Compound & Symmetry & System & Theory & Result \\
\hline
ZrIr2Zn & No. 123 & 193Ir Mössbauer resonance & r²SCAN & quadrupole splitting ΔEQ of Ir 3.52 mm/s; electric field gradient (EFG) Vzz at iridium nuclei 22.7 ×10²¹ V/m²; quadrupole asymmetry parameter for iridium 0.18 \\
CaYMo2O8 & No. 82 & calculated at 300 K & r2SCAN+U & phonon thermal conductivity along the a axis 3.4 W/m-K; phonon thermal conductivity along b 3.4 W/m-K; lattice thermal conductivity along [001] 2.2 W/m-K \\